First-principles data

r2SCAN+SOC predicts that CdCuAgSiTe₄ [No. 82] (biaxially strained by +2% in the (110) plane) has an energy relative to the unstrained cell of 5.951 meV/atom and a mean in-plane stress, positive in tension of 1.582 GPa.
r2SCAN predicts that TaSi₂ [No. 129] (with the lattice vectors of TaGe₂) has a resistivity from phonons at 300 K (in the basal plane) of 38.14 μΩ cm, a resistivity from phonons at 300 K (along c) of 68.70 μΩ cm, an electron-phonon coupling constant λ of 0.784 and an electrons' mean free path at 300 K of 3.860 nm. In experiments on unstrained TaSi2 (CrSi2 type, P6222), the resistivity is 40.1 μΩ cm (single crystal, in the basal plane, 298 K). In experiments on unstrained TaSi2 (P6222), the resistivity is 20.2 μΩ cm (single crystal, along c, 293 K).
evGW0@PBEsol predicts that m-HfO₂ has a computed band gap of 6.0 eV. In the lab, it shows a band gap of 5.8 eV (monoclinic).
evGW0@r2SCAN predicts that KRbAl2S4 [Pm] has a computed band gap of 5.4 eV.